Computed values

tetragonal Pt₂CuAl₆ in I4/mmm, tetragonal / r2SCAN+SOC / electronic DOS in a window of about ±0.2 eV centered on the Fermi energy 0.347 states/eV per atom
HfTi2N3 in P-3m1 / LDA / electronic DOS in a window of about ±0.2 eV centered on the Fermi energy 0.346 states/eV per atom